CoAlPaO6 [P312]
functional: r2SCAN+U shifted to the HSE06 gap
n⊥c (λ = 589 nm): 2.57
refractive index along the c axis at 589 nm: 2.53

HfAg2Tl2Te4 [C2/m]
functional: r2SCAN+rVV10 shifted to the HSE06 gap
refractive index at 20° from [001] at a wavelength of 589 nm: 4.04
RI at 589 nm (along b): 4.64
RI at 589 nm (vibration direction 42° from a): 4.79

Ca3Ti2O7 [Cmc21]
functional: r2SCAN shifted to the HSE06 gap
refractive index at 589 nm for light polarized along a: 2.20
RI at 589 nm (along b): 2.17
refractive index along the c axis at 589 nm: 2.16
measured: refractive index 2.22 (at 589 nm, in the basal plane), refractive index 2.16 (at 589 nm, along c)

C6H18Cl2N18NiO4 [P3]
functional: r2SCAN+rVV10 shifted to the HSE06 gap
n⊥c (λ = 589 nm): 1.67
refractive index along the c axis at 589 nm: 1.73

ZnMgS2 [P-4m2]
functional: r2SCAN shifted to the HSE06 gap
n⊥c (λ = 589 nm): 2.20
refractive index along the c axis at 589 nm: 2.18

C16H16N2O4Zn [P2/c]
functional: r2SCAN+rVV10 shifted to the HSE06 gap
RI at 589 nm (vibration direction 47° from a): 1.74
refractive index at 22° from [001] at a wavelength of 589 nm: 1.76
RI at 589 nm (along b): 1.84

KLiN2H4 [Pnma]
functional: r2SCAN+rVV10 shifted to the HSE06 gap
refractive index at 589 nm for light polarized along a: 1.65
RI at 589 nm (along b): 1.65
refractive index along the c axis at 589 nm: 1.67

ZnCaCs2As2 [Ibam]
functional: r2SCAN+rVV10 shifted to the HSE06 gap
refractive index at 589 nm for light polarized along a: 3.19
RI at 589 nm (along b): 2.93
refractive index along the c axis at 589 nm: 3.22

VYSe4 [P-1]
functional: r2SCAN+rVV10 shifted to the HSE06 gap
refractive index at 16° from [001] at a wavelength of 589 nm: 3.16
refractive index at 589 nm in a direction 25° from the b axis: 3.45
RI at 589 nm (vibration direction 14° from a): 3.89

ScCd2NaCl8 [P2/m]
functional: r2SCAN+rVV10 shifted to the HSE06 gap
refractive index at 34° from [001] at a wavelength of 589 nm: 1.84
RI at 589 nm (vibration direction 34° from a): 1.88
RI at 589 nm (along b): 1.89

US2Cl2 [C2/m]
functional: r2SCAN+rVV10 shifted to the HSE06 gap
refractive index at 34° from [001] at a wavelength of 589 nm: 2.09
RI at 589 nm (vibration direction 12° from a): 2.20
RI at 589 nm (along b): 2.27

AuRbCsBr [R3m]
functional: r2SCAN+rVV10 shifted to the HSE06 gap
n⊥c (λ = 589 nm): 1.97
refractive index along the c axis at 589 nm: 1.95